Relaxed structures from a DFT study of C on Si's site near the interface of nitrided SiO2 on the polar faces of 4H-SiC

They can include metastable forms and reference structures, such as a clean host or a free molecule. Learned potentials proposed many of the starting structures, and made any amorphous part.

A periodic cell (C84H3N13O62Si121, charge +1, net moment 1 μB), relaxed in r2SCAN:
283
Lattice="11.0972 0 0 -0.4268 11.089 0 -0.4669 -0.38 26.8402" pbc="T T T"
C 7.829 0.639 0.521
C 10.064 2.825 0.595
Si 7.057 9.817 0.625
C 2.039 2.014 0.718
C 6.321 6.467 0.742
C 3.25 7.223 0.698
C 0.175 7.872 0.68
C 1.161 4.997 0.823
N 10.503 10.895 0.84
N 4.957 1.312 0.92
N 7.051 3.545 0.916
N 8.347 8.689 0.899
N 5.364 9.467 0.883
N 2.426 10.182 0.932
N 4.154 4.224 0.968
N 9.22 5.756 0.98
Si 9.686 1.058 1.206
Si 1.559 0.268 1.326
Si 0.714 3.261 1.345
Si 8.75 4.054 1.34
Si 4.987 7.759 1.31
Si 1.963 8.483 1.337
Si 10.031 9.219 1.296
Si 6.607 1.867 1.355
Si 3.729 2.537 1.394
Si 5.805 4.72 1.402
Si 2.896 5.448 1.412
Si 8.016 6.979 1.429
Si 4.102 10.697 1.381
Si -0.193 6.184 1.459
C 9.63 1.065 3.131
C 1.543 0.32 3.218
C 6.674 1.798 3.228
C 0.695 3.27 3.227
C 8.81 4.01 3.23
C 4.96 7.702 3.208
C 1.965 8.438 3.227
C 10.101 9.176 3.195
C 3.687 2.535 3.267
C 5.831 4.77 3.274
C 2.843 5.501 3.277
C -0.15 6.226 3.305
C 7.96 6.985 3.283
C 4.109 10.669 3.25
C 7.093 9.934 3.422
Si 0.259 1.546 3.839
Si 8.829 10.43 3.836
Si 6.229 0.092 3.892
Si 3.25 0.814 3.888
Si 8.379 2.292 3.857
Si 5.397 3.041 3.899
Si 2.408 3.769 3.891
Si 10.513 4.497 3.893
Si 7.539 5.25 3.899
Si 4.548 5.992 3.901
Si 1.56 6.727 3.904
Si 9.668 7.476 3.907
Si 6.664 8.193 3.893
Si 3.681 8.943 3.875
Si 0.699 9.683 3.866
C 0.272 1.561 5.74
C 6.247 0.097 5.791
C 3.265 0.826 5.777
C 8.392 2.302 5.755
C 5.411 3.05 5.78
C 2.417 3.786 5.775
C 10.525 4.52 5.775
C 7.541 5.268 5.782
C 4.556 6.01 5.785
C 1.567 6.744 5.79
C 9.669 7.491 5.787
C 6.671 8.217 5.793
C 3.692 8.956 5.775
C 0.708 9.691 5.761
C 8.824 10.437 5.75
Si 1.556 0.329 6.388
Si 9.671 1.071 6.383
Si 6.689 1.822 6.413
Si 3.703 2.558 6.402
Si 0.71 3.289 6.392
Si 8.816 4.035 6.395
Si 5.835 4.779 6.418
Si 2.852 5.515 6.41
Si -0.147 6.256 6.404
Si 7.965 6.993 6.421
Si 4.968 7.73 6.428
Si 1.987 8.468 6.421
Si 10.103 9.213 6.409
Si 7.109 9.952 6.401
Si 4.114 10.685 6.418
C 1.571 0.337 8.268
C 9.678 1.076 8.262
C 6.696 1.835 8.299
C 3.72 2.576 8.28
C 0.724 3.305 8.274
C 8.817 4.058 8.268
C 5.838 4.793 8.305
C 2.865 5.53 8.289
C -0.144 6.276 8.279
C 7.972 7.01 8.309
C 4.978 7.744 8.314
C 1.993 8.481 8.317
C 10.109 9.229 8.299
C 7.116 9.963 8.294
C 4.126 10.698 8.309
Si 7.976 0.602 8.928
Si 4.986 1.341 8.937
Si 2.023 2.053 8.885
Si 10.085 2.812 8.861
Si 7.122 3.568 8.934
Si 4.135 4.301 8.949
Si 1.153 5.066 8.89
Si 9.261 5.776 8.932
Si 6.263 6.519 8.95
Si 8.403 8.744 8.939
Si 5.41 9.467 8.948
Si -0.553 10.956 8.929
Si 3.275 7.25 8.962
Si 0.283 7.991 8.952
Si 2.417 10.209 8.956
C 2.043 2.057 10.748
C 10.087 2.826 10.71
C -0.108 -0.111 10.831
C 7.985 0.622 10.824
C 4.989 1.355 10.831
C 7.137 3.587 10.827
C 1.164 5.095 10.752
C 9.273 5.792 10.833
C 6.276 6.534 10.845
C 8.415 8.767 10.832
C 5.412 9.472 10.847
C 4.146 4.318 10.86
C 3.276 7.257 10.87
C 0.28 8.003 10.86
C 2.422 10.217 10.868
Si 0.732 3.323 11.158
Si 9.711 1.133 11.426
Si 6.696 1.864 11.441
Si 8.866 4.059 11.435
Si 7.993 7.04 11.448
Si 1.59 0.385 11.507
Si 3.705 2.592 11.472
Si 5.867 4.814 11.489
Si 2.843 5.531 11.504
Si -0.119 6.267 11.5
Si 4.985 7.742 11.503
Si 1.983 8.486 11.501
Si 10.123 9.269 11.477
Si 7.12 9.99 11.457
Si 4.141 10.717 11.47
C 0.743 3.332 12.883
C 9.735 1.173 13.315
C 6.688 1.891 13.31
C 8.91 4.062 13.349
C 8.013 7.067 13.316
C 7.121 10.012 13.345
C 3.7 2.619 13.386
C 5.917 4.842 13.406
C 4.974 7.727 13.427
C 1.974 8.492 13.389
C 10.13 9.317 13.386
C 4.15 10.717 13.363
C 1.604 0.423 13.502
C 2.831 5.508 13.45
C -0.118 6.259 13.466
Si 0.363 1.842 13.904
Si 8.42 2.37 13.894
Si 2.218 3.739 13.906
Si -0.368 4.387 13.909
Si 7.68 5.341 13.942
Si 3.692 8.991 13.945
Si 8.823 10.556 13.929
Si 6.272 0.168 13.957
Si 3.351 0.896 14.021
Si 5.436 3.145 14.011
Si 9.692 7.6 13.982
Si 6.707 8.269 13.981
Si 4.562 5.97 14.076
Si 1.579 6.746 14.115
Si 0.73 9.757 14.092
C 0.729 3.303 15.207
O 8.431 2.225 15.528
H 6.72 8.267 15.463
O 3.684 0.989 15.642
O 7.989 5.475 15.559
O 3.497 8.97 15.569
O 8.606 10.748 15.567
N 6.352 0.438 15.706
O 4.574 5.702 15.722
N 9.535 7.822 15.699
N 5.41 3.146 15.785
N 1.652 6.837 15.9
N 0.75 9.476 15.852
Si 7.99 0.788 16.157
Si 5.1 1.494 16.305
H 0.707 3.278 16.296
Si 2.153 8.484 16.34
Si 9.006 6.366 16.455
Si 5.064 4.55 16.783
O 10.374 5.5 16.767
Si -0.613 8.844 16.752
Si 0.631 6.316 17.221
O 8.124 0.949 17.723
O 6.124 5.329 17.772
O 8.235 6.859 17.76
O 0.077 7.759 17.761
O 4.948 1.533 17.918
O 4.024 3.965 17.927
O 2.658 8.493 17.865
O 9.783 9.74 17.927
Si 6.864 6.548 18.541
O 1.193 5.739 18.655
O 5.974 7.893 18.702
Si 4.043 2.581 18.784
O 0.235 0.745 18.904
O 2.526 2.041 18.906
O 5.967 10.57 19.096
Si 7.639 0.511 19.176
Si 9.968 10.562 19.313
Si 2.541 8.954 19.398
O 2.044 10.492 19.381
Si 1.719 0.828 19.563
Si 5.604 9.108 19.712
O 8.92 -0.186 19.868
O 7.365 1.882 19.975
O 7.416 6.197 20.019
Si 0.734 6.491 20.057
O 10.184 6.469 20.125
O 4.028 8.965 20.065
O 1.527 7.926 20.156
O 4.634 2.634 20.29
O 8.886 4.119 20.39
Si 8.834 5.727 20.649
O -0.432 9.99 20.711
Si 7.976 2.949 21.029
O 6.536 9.064 21.039
O 1.495 1.014 21.172
O 1.183 5.695 21.409
O 6.634 3.545 21.745
Si 5.262 2.676 21.773
Si 0.678 -0.195 21.901
O 8.932 2.191 22.075
O 8.667 5.997 22.23
O 5.719 1.24 22.439
Si 6.905 9.516 22.534
O 4.139 3.213 22.773
O 1.325 10.067 22.803
O 8.175 -0.216 22.865
O -0.41 0.42 22.924
Si 1.327 5.748 23.012
Si 9.205 1.013 23.122
O 7.679 8.289 23.179
O 5.478 9.826 23.253
Si 7.828 6.706 23.393
O 1.946 4.357 23.538
O 2.348 6.922 23.463
Si 5.443 0.212 23.634
O 6.398 5.971 23.594
O -0.063 5.995 23.787
O 3.895 0.191 23.977
Si 3.327 3.726 24.055
Si 2.115 10.406 24.173
O 9.046 1.713 24.611
O 4.295 4.798 24.776
Si 5.351 6.013 24.811
O 8.649 6.607 24.765
O 4.574 7.434 24.772
Si 2.963 7.537 24.813
O 2.515 9.065 24.945
O 1.626 0.224 25.131
O 6.34 0.714 25.078
O 2.933 2.561 25.115
Si 10.07 5.953 25.081
O 0.329 2.483 25.195
O 9.726 4.36 25.341
Si 9.88 2.757 25.574
Si 1.656 1.735 25.698
O 6.626 9.785 25.726
C 6.949 -0.031 25.94
O 2.498 6.68 26.118
O -0.317 7.021 26.131
O 6.196 5.954 26.187
H 0.743 4.658 26.573

A periodic cell (C84H3N13O62Si121), relaxed in r2SCAN:
283
Lattice="11.0972 0 0 -0.4268 11.089 0 -0.4669 -0.38 26.8402" pbc="T T T"
C 7.854 0.553 0.599
C 10.055 2.817 0.59
C 2.035 2.014 0.72
C 6.317 6.467 0.729
C 3.239 7.218 0.692
C 0.167 7.874 0.676
C 1.156 4.995 0.826
N 4.942 1.313 0.931
N 7.049 3.533 0.909
N 8.328 8.709 0.919
N 5.358 9.49 0.889
N 2.414 10.183 0.934
N 10.515 10.895 0.858
N 4.15 4.225 0.967
N 9.214 5.759 0.975
Si 9.674 1.036 1.219
Si 1.55 0.267 1.329
Si 6.612 1.833 1.327
Si 0.705 3.257 1.339
Si 8.743 4.051 1.329
Si 4.983 7.78 1.278
Si 1.952 8.485 1.327
Si 10.007 9.218 1.277
Si 7.045 9.889 1.339
Si 3.727 2.535 1.394
Si 5.807 4.717 1.391
Si 2.893 5.448 1.411
Si 8.016 7.005 1.406
Si 4.094 10.693 1.369
Si -0.202 6.186 1.452
C 1.543 0.326 3.225
C 9.638 1.071 3.152
C 6.669 1.801 3.224
C 0.691 3.272 3.228
C 8.806 4.015 3.227
C 4.959 7.708 3.196
C 1.959 8.441 3.223
C 10.096 9.183 3.196
C 7.087 9.952 3.225
C 3.682 2.541 3.271
C 5.828 4.773 3.268
C 2.841 5.505 3.278
C -0.154 6.229 3.302
C 7.952 6.992 3.277
C 4.105 10.676 3.252
Si 0.256 1.548 3.843
Si 8.374 2.294 3.849
Si 8.808 10.431 3.831
Si 6.238 0.088 3.88
Si 3.251 0.817 3.886
Si 5.399 3.041 3.89
Si 2.405 3.773 3.887
Si 10.508 4.5 3.885
Si 7.534 5.26 3.888
Si 4.55 6 3.888
Si 1.555 6.731 3.896
Si 9.661 7.483 3.895
Si 6.665 8.222 3.873
Si 3.678 8.948 3.861
Si 0.691 9.688 3.86
C 0.271 1.564 5.747
C 8.814 10.439 5.74
C 6.249 0.097 5.778
C 3.263 0.83 5.779
C 8.388 2.306 5.754
C 5.408 3.053 5.778
C 2.412 3.79 5.775
C 10.521 4.523 5.773
C 7.536 5.273 5.778
C 4.554 6.014 5.779
C 1.562 6.748 5.787
C 9.665 7.495 5.782
C 6.669 8.231 5.774
C 3.688 8.958 5.769
C 0.704 9.695 5.761
Si 1.554 0.332 6.383
Si 9.666 1.071 6.375
Si 6.685 1.821 6.402
Si 3.7 2.562 6.396
Si 0.706 3.292 6.388
Si 8.81 4.038 6.387
Si 5.831 4.782 6.409
Si 2.849 5.519 6.402
Si -0.152 6.259 6.395
Si 7.958 7.001 6.407
Si 4.969 7.737 6.413
Si 1.984 8.472 6.412
Si 10.096 9.218 6.398
Si 7.105 9.956 6.395
Si 4.116 10.688 6.406
C 1.568 0.339 8.268
C 9.674 1.078 8.259
C 6.691 1.836 8.295
C 3.716 2.578 8.279
C 0.719 3.308 8.274
C 8.812 4.06 8.265
C 5.833 4.795 8.302
C 2.862 5.533 8.285
C -0.148 6.278 8.275
C 7.966 7.013 8.303
C 4.975 7.747 8.307
C 1.99 8.483 8.314
C 10.104 9.231 8.295
C 7.111 9.965 8.292
C 4.123 10.699 8.305
Si 7.971 0.604 8.922
Si 4.982 1.342 8.93
Si 2.019 2.055 8.88
Si 10.08 2.813 8.855
Si 7.117 3.569 8.927
Si 4.131 4.303 8.943
Si 1.149 5.069 8.884
Si 9.255 5.779 8.924
Si 6.259 6.52 8.942
Si 0.278 7.994 8.943
Si 8.399 8.745 8.931
Si 5.405 9.468 8.941
Si 2.414 10.21 8.948
Si -0.557 10.958 8.922
Si 3.272 7.252 8.954
C 2.039 2.058 10.746
C 10.081 2.827 10.707
C -0.113 -0.11 10.828
C 7.98 0.622 10.822
C 4.984 1.355 10.829
C 7.131 3.588 10.825
C 1.159 5.096 10.75
C 9.267 5.793 10.829
C 6.271 6.534 10.843
C 8.41 8.767 10.829
C 5.407 9.47 10.845
C 4.141 4.318 10.859
C 3.272 7.257 10.866
C 0.275 8.004 10.856
C 2.418 10.217 10.865
Si 0.727 3.325 11.154
Si 9.706 1.133 11.42
Si 6.691 1.865 11.437
Si 8.86 4.059 11.43
Si 7.988 7.04 11.442
Si 1.586 0.385 11.5
Si 3.701 2.592 11.468
Si 5.862 4.814 11.487
Si 2.839 5.531 11.5
Si -0.125 6.268 11.493
Si 4.98 7.74 11.5
Si 1.979 8.485 11.494
Si 10.118 9.27 11.471
Si 7.115 9.989 11.451
Si 4.136 10.716 11.464
C 0.736 3.332 12.88
C 9.729 1.172 13.312
C 6.682 1.89 13.309
C 8.903 4.062 13.348
C 8.007 7.066 13.313
C 7.115 10.01 13.34
C 3.695 2.618 13.386
C 5.91 4.839 13.41
C 2.825 5.506 13.449
C 4.969 7.722 13.428
C 1.97 8.489 13.384
C 10.125 9.316 13.381
C 4.144 10.714 13.359
C 1.599 0.422 13.498
C -0.125 6.259 13.461
Si 0.357 1.841 13.899
Si 8.413 2.368 13.892
Si 2.212 3.738 13.903
Si -0.375 4.387 13.906
Si 7.673 5.342 13.941
Si 3.686 8.987 13.942
Si 8.818 10.554 13.925
Si 6.267 0.165 13.952
Si 3.346 0.894 14.017
Si 5.431 3.142 14.016
Si 9.686 7.6 13.978
Si 6.702 8.268 13.977
Si 4.554 5.963 14.084
Si 1.571 6.744 14.11
Si 0.726 9.755 14.085
C 0.723 3.302 15.204
O 8.423 2.22 15.526
H 6.716 8.268 15.459
O 3.677 0.983 15.638
O 7.978 5.482 15.559
O 3.493 8.961 15.566
O 8.599 10.746 15.563
N 6.344 0.431 15.699
O 4.558 5.679 15.731
N 9.528 7.828 15.695
N 5.403 3.136 15.793
N 0.749 9.473 15.843
N 1.641 6.832 15.895
Si 7.98 0.783 16.155
Si 5.093 1.482 16.306
H 0.701 3.277 16.293
Si 2.147 8.477 16.335
Si 8.992 6.377 16.456
Si -0.613 8.848 16.746
Si 5.066 4.537 16.803
O 10.356 5.503 16.765
Si 0.618 6.313 17.218
O 8.103 0.942 17.72
O 6.126 5.343 17.769
O 8.218 6.882 17.755
O 0.066 7.756 17.754
O 4.946 1.5 17.917
O 2.646 8.481 17.86
O 9.807 9.759 17.917
O 4.069 3.936 17.979
Si 6.851 6.566 18.548
O 1.179 5.733 18.649
O 5.947 7.898 18.715
Si 4.07 2.538 18.824
O 0.222 0.768 18.923
O 2.537 2.035 18.922
O 5.949 10.559 19.094
Si 7.627 0.49 19.176
Si 9.97 10.568 19.317
Si 2.514 8.95 19.392
O 2.01 10.484 19.353
Si 1.712 0.829 19.575
Si 5.575 9.11 19.735
O 8.908 -0.225 19.842
O 7.369 1.856 19.981
O 7.406 6.227 20.024
Si 0.718 6.48 20.058
O 10.169 6.458 20.119
O 1.501 7.92 20.147
O 3.993 8.968 20.064
O 4.666 2.513 20.328
O 8.837 4.122 20.334
Si 8.816 5.719 20.645
O -0.435 10 20.715
Si 7.977 2.938 21.022
O 6.466 9.076 21.075
O 1.508 1.002 21.183
O 1.175 5.684 21.402
Si 5.277 2.595 21.832
O 6.633 3.494 21.765
Si 0.677 -0.197 21.919
O 9.002 2.227 22.03
O 8.659 5.944 22.231
Si 6.941 9.54 22.549
O 5.739 1.215 22.582
O 8.199 -0.162 22.689
O 4.116 3.19 22.754
O 1.316 10.05 22.81
O -0.399 0.435 22.938
Si 1.322 5.736 23.01
Si 9.21 1.036 23.091
O 7.797 8.306 23.08
Si 7.845 6.731 23.372
O 5.574 9.799 23.378
O 1.938 4.343 23.53
O 2.354 6.902 23.453
O 6.385 6.056 23.572
Si 5.492 0.17 23.803
O -0.066 5.997 23.779
O 3.906 0.107 23.99
Si 3.327 3.718 24.044
Si 2.107 10.38 24.188
O 9.028 1.774 24.558
O 4.306 4.806 24.727
Si 5.348 6.036 24.8
O 8.646 6.607 24.752
O 4.545 7.443 24.799
Si 2.934 7.515 24.822
O 2.432 9.022 24.968
O 1.625 0.224 25.128
O 2.932 2.561 25.113
Si 10.066 5.957 25.077
O 0.324 2.475 25.196
O 6.232 0.575 25.272
O 9.736 4.368 25.347
O 7.581 10.263 25.369
Si 9.873 2.76 25.565
Si 1.654 1.732 25.699
C 7.262 -0.065 25.928
O 2.479 6.637 26.115
O -0.319 7.02 26.125
O 6.189 5.934 26.173
H 0.739 4.658 26.576

A periodic cell (C84H3N13O62Si121, charge +2), relaxed in HSE06:
283
Lattice="11.0972 0 0 -0.4268 11.089 0 -0.4669 -0.38 26.8402" pbc="T T T"
C 7.952 0.61 0.749
C 2.016 2.013 0.74
C 3.276 7.25 0.714
C 0.185 7.877 0.712
C 10.079 2.852 0.796
C 6.316 6.467 0.777
C 1.183 5.002 0.875
N 8.352 8.723 0.94
N 5.392 9.502 0.925
N 10.536 10.908 0.921
N 4.993 1.327 0.962
N 7.077 3.537 0.984
N 4.174 4.232 0.996
N 9.231 5.76 1.033
N 2.441 10.194 0.967
Si 5.006 7.795 1.343
Si 10.029 9.221 1.339
Si 1.572 0.266 1.395
Si 9.745 1.058 1.371
Si 3.745 2.544 1.409
Si 0.745 3.278 1.445
Si 2.924 5.467 1.443
Si 8.028 7.012 1.446
Si 1.976 8.495 1.369
Si 7.072 9.894 1.382
Si 4.126 10.699 1.415
Si 6.631 1.864 1.461
Si 8.751 4.081 1.469
Si 5.82 4.726 1.462
Si -0.181 6.194 1.51
C 9.667 1.079 3.25
C 4.979 7.723 3.241
C 10.115 9.188 3.24
C 1.566 0.332 3.274
C 6.69 1.811 3.31
C 3.698 2.545 3.29
C 0.722 3.283 3.303
C 8.818 4.032 3.323
C 5.843 4.779 3.322
C 2.865 5.519 3.307
C -0.135 6.237 3.348
C 7.965 7.003 3.311
C 1.978 8.45 3.256
C 7.113 9.969 3.261
C 4.128 10.686 3.289
Si 6.256 0.089 3.936
Si 3.274 0.824 3.928
Si 0.291 1.556 3.918
Si 8.396 2.306 3.934
Si 5.406 3.052 3.946
Si 2.436 3.786 3.934
Si 4.567 6.013 3.935
Si 1.578 6.741 3.937
Si 9.677 7.489 3.939
Si 6.684 8.235 3.917
Si 3.695 8.958 3.903
Si 0.712 9.691 3.906
Si 8.83 10.431 3.894
Si 10.533 4.514 3.953
Si 7.543 5.278 3.953
C 6.267 0.098 5.819
C 3.283 0.836 5.812
C 0.294 1.569 5.799
C 8.406 2.311 5.813
C 5.422 3.058 5.82
C 2.436 3.797 5.812
C 10.54 4.528 5.822
C 7.55 5.283 5.825
C 4.571 6.022 5.814
C 1.581 6.753 5.819
C 9.68 7.498 5.816
C 6.687 8.238 5.807
C 3.703 8.966 5.8
C 0.721 9.698 5.795
C 8.831 10.44 5.785
Si 1.576 0.333 6.423
Si 9.686 1.072 6.422
Si 6.699 1.824 6.446
Si 3.717 2.565 6.436
Si 0.729 3.298 6.431
Si 8.827 4.046 6.432
Si 5.844 4.788 6.449
Si 2.868 5.526 6.436
Si -0.134 6.266 6.431
Si 7.974 7.009 6.446
Si 4.985 7.744 6.445
Si 2.001 8.476 6.447
Si 10.114 9.219 6.438
Si 7.123 9.959 6.437
Si 4.131 10.692 6.443
C 1.585 0.337 8.298
C 9.69 1.076 8.293
C 6.705 1.835 8.327
C 3.731 2.577 8.309
C 0.736 3.308 8.307
C 8.826 4.061 8.297
C 5.847 4.795 8.33
C 2.877 5.535 8.31
C -0.134 6.28 8.302
C 7.981 7.016 8.33
C 4.989 7.75 8.33
C 2.005 8.484 8.339
C 10.12 9.232 8.324
C 7.126 9.966 8.322
C 4.137 10.7 8.333
Si 7.987 0.603 8.95
Si 2.035 2.051 8.905
Si 10.094 2.813 8.881
Si 1.164 5.07 8.904
Si 9.268 5.778 8.948
Si 4.996 1.341 8.958
Si 7.131 3.567 8.952
Si 4.143 4.302 8.964
Si 6.272 6.523 8.96
Si 3.286 7.253 8.974
Si 0.294 7.993 8.966
Si 8.414 8.745 8.955
Si 5.419 9.47 8.963
Si 2.43 10.209 8.976
Si -0.54 10.957 8.951
C 10.092 2.821 10.726
C 7.995 0.618 10.842
C 2.052 2.05 10.764
C 7.144 3.581 10.843
C 1.169 5.091 10.762
C 9.276 5.784 10.846
C 8.422 8.764 10.845
C -0.098 -0.114 10.852
C 4.998 1.351 10.852
C 4.151 4.314 10.869
C 6.281 6.533 10.85
C 3.283 7.255 10.878
C 0.287 7.997 10.869
C 5.419 9.47 10.859
C 2.431 10.212 10.887
Si 0.739 3.319 11.155
Si 9.719 1.13 11.437
Si 8.872 4.05 11.447
Si 7.997 7.034 11.444
Si 1.6 0.381 11.52
Si 6.708 1.858 11.45
Si 3.711 2.588 11.476
Si 5.872 4.811 11.479
Si 2.848 5.526 11.501
Si -0.117 6.259 11.497
Si 4.991 7.741 11.499
Si 1.988 8.48 11.502
Si 10.132 9.262 11.475
Si 7.126 9.985 11.458
Si 4.15 10.713 11.478
C 0.747 3.322 12.88
C 9.745 1.163 13.331
C 6.7 1.878 13.325
C 8.011 7.055 13.31
C 7.128 10.002 13.345
C 3.703 2.613 13.387
C 8.913 4.045 13.368
C 5.918 4.835 13.387
C 2.831 5.498 13.441
C 4.978 7.724 13.417
C 1.972 8.479 13.393
C 10.137 9.299 13.38
C 4.157 10.708 13.375
C 1.612 0.416 13.518
C -0.126 6.243 13.451
Si 0.372 1.836 13.903
Si 8.429 2.352 13.921
Si 2.221 3.733 13.896
Si -0.364 4.375 13.902
Si 7.674 5.329 13.926
Si 3.691 8.979 13.937
Si 8.836 10.535 13.906
Si 6.283 0.154 13.955
Si 3.363 0.892 14.025
Si 5.442 3.137 13.98
Si 4.565 5.97 14.036
Si 9.69 7.581 13.958
Si 6.71 8.259 13.971
Si 1.565 6.724 14.085
Si 0.729 9.747 14.083
C 0.739 3.301 15.194
O 7.95 5.464 15.549
H 6.718 8.259 15.452
O 3.719 0.992 15.646
O 8.454 2.169 15.568
O 3.477 8.95 15.56
O 8.637 10.691 15.552
N 6.377 0.416 15.721
N 5.442 3.143 15.747
O 4.594 5.724 15.682
N 9.51 7.8 15.679
N 1.596 6.798 15.866
N 0.731 9.452 15.853
Si 8.023 0.715 16.141
Si 5.138 1.504 16.276
H 0.722 3.279 16.282
Si 2.128 8.423 16.283
Si 8.969 6.351 16.431
Si 5.058 4.549 16.701
Si 10.454 8.813 16.711
O 10.327 5.483 16.758
Si 0.584 6.3 17.194
O 8.225 0.708 17.735
O 6.112 5.246 17.748
O 8.189 6.852 17.733
O 0.027 7.746 17.749
O 3.935 3.993 17.771
O 2.655 8.296 17.799
O 5.011 1.588 17.905
O 9.703 9.713 17.913
Si 6.834 6.473 18.499
Si 3.998 2.642 18.643
O 1.122 5.716 18.638
O 2.522 1.994 18.677
O 5.908 7.8 18.659
O 0.24 0.768 18.813
O 1.981 10.403 19.069
Si 7.609 0.515 19.164
Si 10.066 10.55 19.21
Si 2.485 8.873 19.267
O 6.13 10.422 19.308
Si 1.783 0.77 19.35
Si 5.531 8.946 19.722
O 7.293 1.942 19.796
O 9.07 0.052 20.05
O 7.378 6.091 19.97
Si 0.666 6.478 20.026
O 3.945 8.989 19.966
O 10.113 6.429 20.116
O 1.48 7.908 20.103
O 4.442 2.847 20.177
O -0.314 9.89 20.524
O 8.834 4.073 20.564
Si 8.775 5.707 20.682
O 1.697 0.878 20.978
Si 7.811 2.92 20.999
O 6.247 8.625 21.13
O 1.103 5.737 21.402
Si 5.057 2.64 21.636
Si 0.845 -0.289 21.709
O 6.467 3.451 21.709
Si 9.157 0.417 21.789
O 5.425 1.069 21.948
O 8.624 1.9 21.971
O 8.584 6.084 22.233
O 10.624 0.352 22.402
O 7.777 10.407 22.386
Si 6.686 9.22 22.542
O 4.041 3.038 22.8
O 1.366 10.079 22.78
Si 1.254 5.768 23.003
O 5.461 9.921 23.314
Si 5.371 0.334 23.377
O 1.893 4.357 23.42
O 7.328 8.093 23.429
Si 7.731 6.541 23.504
O 2.233 6.951 23.488
O 6.409 5.634 23.691
O -0.124 5.952 23.81
O 3.886 0.311 23.938
Si 3.19 3.652 24.024
Si 2.171 10.43 24.161
O 6.488 1.251 24.293
O 4.573 7.273 24.577
O 4.193 4.656 24.782
Si 5.284 5.84 24.828
O 8.622 6.491 24.825
Si 2.995 7.529 24.779
O 2.686 9.097 24.857
O 1.608 0.14 25.128
O 8.336 2.036 25.138
O 2.608 2.568 25.071
C 7.377 1.201 25.224
O -0.053 2.066 25.218
Si 10.077 5.934 25.151
O 9.812 4.327 25.45
Si 1.45 1.636 25.718
Si 9.749 2.776 25.848
O 7.222 0.277 26.099
O 2.562 6.755 26.135
O 6.071 5.883 26.224
O -0.323 7.02 26.17
H 0.759 4.641 26.625
